Simulation summary

Formula	Symmetry	Functional	Hole mass (harmonic mean over directions) [m_e]
Ag3LiS2	#72	LDA	0.472